At the RPBE//r2SCAN+rVV10 level, the reaction GeH4(g) → GeH3* + H* (dissociative adsorption) at the two atoms of one dimer (bare Ge and bare Ge) on otherwise hydrogen-terminated Si(001) 2x1 surface (A = 2.36 nm² per surface cell) (remark: r2SCAN+rVV10 missed its lab check on barriers) shows an activation barrier (from the adsorbed state) of 0.63 eV, a transition-state energy (relative to the separated reactants) of 0.68 eV, a reverse barrier of 1.93 eV and an overall barrier (largest rise from any state to a later one) of 0.68 eV.
At the optB88-vdW//r2SCAN+rVV10 level, the reaction BuSH → SBu* + H* (by S-H scission; BuSH = butanethiol) on bare (111) face of platinum (A = 1.07 nm² per cell) (remark: r2SCAN+rVV10 missed its lab check on barriers; its electronic state is in doubt) shows an activation barrier (from the adsorbed state) of 0.20 eV and a transition-state energy (relative to the separated reactants) of -1.53 eV.
According to HSE06-D3(BJ)//r2SCAN+rVV10 with a ωB97M-V cluster correction, the reaction O-SiH(NMe2)2* + NH2 → O-Si(NMe2)2* + NH3 (hydrogen abstraction by a radical; following O-H* + SiH(NMe2)3 → O-SiH(NMe2)2* + HNMe2; the grafted Si is bonded to one O of the surface) on low-cristobalite SiO2(101) carrying 4.9 single (Q³) SiOH groups per 100 Å² (in-plane supercell area of 1.63 nm²) (remark: not checked against measurements; depends by tenths of an eV on whether the radical is hydrogen-bonded; depends on whether the radical takes a hydrogen bond) has an activation barrier (from the adsorbed state) of 0.18 eV, a transition-state energy (relative to the separated reactants) of -0.13 eV, a reverse barrier (from the adsorbed products) of 1.00 eV and an overall barrier (largest rise from any state to a later one, desorption included) of 0.54 eV.
At the rev-vdW-DF2//r2SCAN+rVV10 level, the etch step *Mg + *OH + HCl(g) → *Mg-Cl + H2O(g) (HCl turning OH into H2O; once the site has reacted with 1 HCl) on MgO(100) (clean surface) (simulation cell of 1.41 nm²) (remark: not checked against measurements) shows an activation barrier (from the adsorbed state) of 1.02 eV, a transition-state energy (relative to the separated reactants) of 0.33 eV and an overall barrier (largest rise from any state to a later one, desorption included) of 1.26 eV.
At the HSE06-D3(BJ)//r2SCAN+rVV10 level, the reaction O-H* + SiH3(NiPr2) → O-SiH3* + HNiPr2 (first ligand exchange) on Si(100)-2×1 slab with one OH on every dimer atom on one side of the row and one H on every dimer atom on the other (in-plane supercell area of 1.18 nm²) (remark: r2SCAN+rVV10 missed its lab check on barriers) shows an activation barrier (from the adsorbed state) of 0.38 eV, a transition-state energy (relative to the separated reactants) of -0.34 eV, a reverse barrier (from the adsorbed products) of 0.83 eV and an overall barrier (largest rise from any state to a later one, desorption included) of 0.39 eV.
According to HSE06-D3(BJ)//r2SCAN+rVV10, the reaction O-H* + Hf(MeCp)2Me2 → O-Hf(MeCp)2Me* + CH4 (Hf(MeCp)2Me2 = dimethylbis(methylcyclopentadienyl)hafnium) on hydroxylated monoclinic ZrO2(-111), with 4.5 bridging OH per nm² (1.33 nm² cell) (remark: r2SCAN+rVV10 missed its lab check on barriers; a lower path may exist) has an activation barrier (from the adsorbed state) of 0.43 eV and a transition-state energy (relative to the separated reactants) of -0.93 eV.
At the optB88-vdW//r2SCAN+rVV10 level, the reaction BuPO3H2 → C4H10O3P* + H* (by C-H scission; BuPO3H2 = butylphosphonic acid) on clean (001) surface of C54-type TiSi2 (A = 1.57 nm² per cell) (remark: r2SCAN+rVV10 missed its lab check on barriers; other bonds change too; the slab has a lower form) shows an activation barrier (from the adsorbed state) of 1.41 eV and a transition-state energy (relative to the separated reactants) of -1.01 eV.
According to r2SCAN+rVV10, the etch step HBr(g) → Br (on 3 Ta) + H (on 3 Ta) (HBr breaking its H-Br bond) on Ta(110) at zero adsorbate coverage (surface area of 1.23 nm² per cell) (remark: not checked against measurements; no saddle was found) has an activation barrier (from the start of the path) of 0.00 eV.
According to r2SCAN+rVV10, the reaction O-H* + HfCp2Me2 → O-Hf(C5H5)Me2* + CpH (HfCp2Me2 = bis(cyclopentadienyl)dimethylhafnium) on a-MoO3 with 4.1 OH/nm² (Mo native oxide model) (A = 1.46 nm² per cell) (remark: this method missed its lab check on barriers; from a constrained structure, not a true saddle; one patch of a glass that a learned potential made) has an activation barrier (from the adsorbed state) of 1.00 eV and a transition-state energy (relative to the separated reactants) of 0.08 eV.
At the r2SCAN+rVV10 level, the reaction H2(g) + CH3* → H* + CH4(g) (exchange with a surface group; the molecule's H atom bonds to the surface group's C atom, and the rest of the molecule stays on the surface) at a surface Ga atom on otherwise adsorbate-free GaN(11-20) surface (neighbouring N site occupied by H, cell area 1.14 nm²) (remark: not checked against measurements; a state may be no true minimum) shows an activation barrier (from the adsorbed state) of 1.18 eV and an overall barrier (largest rise from any state to a later one, desorption included) of 1.18 eV.
According to RPBE//r2SCAN+rVV10, the ligand transfer F* + BCl3 → Cl* + BFCl2, which hands Cl to a top Zr atom (originally bonded to 6 F) on β-ZrF4(-111) (1.80 nm² cell) (remark: r2SCAN+rVV10 missed its lab check on barriers) has an activation barrier (from the adsorbed state) of 0.36 eV, a transition-state energy (relative to the separated reactants) of 0.75 eV, a reverse barrier (from the adsorbed products) of 0.70 eV and an overall barrier (largest rise from any state to a later one, desorption included) of 0.75 eV.
According to rev-vdW-DF2//r2SCAN+rVV10, the reaction IiPr → C9H15N2* + H* (by C-H scission; IiPr = 1,3-diisopropylimidazol-2-ylidene) on bare (110) face of molybdenum (A = 1.12 nm² per cell) (remark: r2SCAN+rVV10 missed its lab check on barriers) has an activation barrier (from the adsorbed state) of 0.71 eV and a transition-state energy (relative to the separated reactants) of -2.81 eV.
According to ωB97M-V//r2SCAN+rVV10, the reaction H2(g) + CH3* → H* + CH4(g) (exchange with a surface group; the molecule's H atom bonds to the surface group's C atom, and the rest of the molecule stays on the surface) at a surface In atom on otherwise hydrogen-covered InN(0001) surface (H adatoms at 0.75 per surface atom, one of them on an adjacent In, 1.30 nm² cell) (remark: not checked against measurements) has an activation barrier (from the adsorbed state) of 1.15 eV, a transition-state energy (relative to the separated reactants) of 0.93 eV, a reverse barrier (from the adsorbed products) of 1.60 eV and an overall barrier (largest rise from any state to a later one, desorption included) of 1.15 eV.
According to r2SCAN+rVV10, the reaction Hf(NMe2)4 → C8H23HfN4* + H* (by C-H scission, on the surface's metal atoms; Hf(NMe2)4 = tetrakis(dimethylamido)hafnium) at a full inhibitor layer of butanethiol (bound by BuSH → C4H9S* + ½ H2; 5.6 per nm²) on bare TiN(100) (1.78 nm² cell) (remark: not checked against measurements; from a constrained structure, not a true saddle; its electronic state is in doubt; the inhibitors move aside, over an unknown barrier; the reference layer relaxed to a lower form) has an activation barrier (from the adsorbed state) of 5.52 eV.
According to ωB97M-V//r2SCAN+rVV10, the reaction NH3(g) + H* → NH2* + H2(g) (exchange with a surface group; the molecule's H atom bonds to the surface group's H atom, and the rest of the molecule stays on the surface) at a surface Al atom on H-covered AlN(0001) (H on three top atoms in four, 1.00 nm² cell) (remark: not checked against measurements) has an activation barrier (from the adsorbed state) of 1.52 eV, a transition-state energy (relative to the separated reactants) of -1.21 eV and a reverse barrier (from the adsorbed products) of 0.69 eV.
At the r2SCAN+rVV10 level, the reaction N-H* + Hf(NMe2)4 → N-Hf(NMe2)3* + HNMe2 (first ligand exchange) on β-Si3N4 (10-10) surface with NH2 and NH densities of 4.5 and 4.5 nm⁻², respectively (A = 1.32 nm² per surface cell) (remark: this method missed its lab check on barriers) shows an activation barrier (from the adsorbed state) of 0.32 eV, a transition-state energy (relative to the separated reactants) of -0.78 eV, a reverse barrier (from the adsorbed products) of 0.76 eV and an overall barrier (largest rise from any state to a later one, desorption included) of 0.77 eV.